| Crystal | Symmetry | Theory | Remark | Result |
|---|---|---|---|---|
| Sr2GdTaO6 | P21/c | r2SCAN | - | average QTAIM atomic volume of Sr 16.6 Å^3; average QTAIM atomic volume of Gd 14.1 Å^3; average QTAIM atomic volume of Ta 9.0 Å^3; average QTAIM atomic volume of O 14.5 Å^3 |
| KSnS3 | P-1 | r²SCAN+rVV10 | - | theoretical band-gap energy 1.60 eV |
| C8H24Cu5N34 | P-1, triclinic | r²SCAN+rVV10 | - | C44 3.9 GPa; C55 9.1 GPa; C66 7.2 GPa; C14 0.5 GPa; C15 2.7 GPa; C16 -1.7 GPa |
| Ta4NiGa | I422 | r2SCAN | - | principal component of the electric field gradient at the tantalum site -8.44 ×10²¹ V/m²; electric field gradient asymmetry η at the tantalum nucleus 0.59; Ta quadrupolar coupling constant CQ (absolute value) 647 MHz; highest ν_NQR(Ta) 134 MHz; principal component of the electric field gradient at the nickel site 2.95 ×10²¹ V/m²; electric field gradient asymmetry η at the nickel nucleus 0.00 |
| SrCu2SiSe4 | I222 | r2SCAN | - | effective mass of holes in the b direction 0.30 m_e; hole effective mass along the c axis 0.50 m_e; m*h,a 0.67 m_e |
| Sc4RhGa2Al | R-3m | r2SCAN | - | imaginary part of the interband dielectric function at 3 eV 16; imaginary part of the interband dielectric function at 5 eV 8.9 |
| VMn3Rh4 | Pmmm | r2SCAN | - | optical absorption per unit volume of a small spherical particle in water between 400 and 700 nm 13 μm²/μm³; optical absorption per unit volume of a small spherical particle in water between 700 and 1350 nm 3.3 μm²/μm³ |
| LaO7TaY2 | Cmcm, orthorhombic | r²SCAN shifted to the HSE06 gap | - | direct-transition absorption onset at α = 1 × 10⁴ cm⁻¹ 5.64 eV; theoretical offset of the absorption onset above the band gap 0.32 eV; direct-transition absorption onset at α = 10 × 10⁴ cm⁻¹ 6.03 eV; α at 589 nm (direct transitions only) 0.00 per μm; ideal solar cell efficiency η (thickness L = 0.5 μm, direct absorption) 0.0 % |
| FeIrO5 | P-1 | r²SCAN+U | metallic, and in good metals electrons carry most of the heat | Pugh's ductility index (B/G) 1.43; speed of longitudinal sound waves 5.14 km s⁻¹; shear sound velocity 3.10 km s⁻¹; mean sound speed 3.42 km s⁻¹; Debye temperature 454 K; κ_min 1.2 W m⁻¹ K⁻¹ |
| Ag2SnSe3 | Cmc21 | r²SCAN+rVV10 | - | band gap pressure coefficient 11.4 meV/GPa; theoretical volumetric deformation potential of the energy gap -0.55 eV; theoretical derivative of the smallest direct gap with respect to ln V -0.55 eV; bulk modulus (K) 48.6 GPa |
| K3S10V5 | P1, triclinic | r2SCAN | - | electron density-of-states effective mass 3.7 m_e; conduction-band effective DOS at room temperature 1.8e+20 cm^-3; E(next same-spin CB) − E(lowest CB) 0.10 eV; energy distance to the bottom of the conduction band of opposite spin 0.70 eV; hole eff. mass 4.4 m_e; hole density-of-states effective mass 5.0 m_e |
| Fe4InSb12 | Im-3, cubic | r2SCAN | - | minimum Fe–Sb interatomic distance 2.59 Å; minimum In–Sb interatomic distance 3.45 Å |
| weberite-type Ag2MgCrF7 | Imma | r²SCAN+U | - | B0 82 GPa |
| Sr3Gd4O9 | R3 | r2SCAN | - | electron density-of-states effective mass 0.42 m_e; conduction-band effective DOS at room temperature 6.7e+18 cm^-3; E(next same-spin CB) − E(lowest CB) 0.87 eV; energy distance to the bottom of the conduction band of opposite spin 0.06 eV; hole eff. mass 4.4 m_e; hole density-of-states effective mass 5.1 m_e |
| AgCa4Pd2Pt | R-3m, rhombohedral | r2SCAN | - | real part ε1 of the complex permittivity for 633 nm light -12; ε″(633 nm) 9.5 |
| MgAg6Ga8 | R-3 | r2SCAN | - | average QTAIM atomic volume of Mg 7.8 Å^3; average QTAIM atomic volume of Ag 20.3 Å^3; average QTAIM atomic volume of Ga 17.6 Å^3 |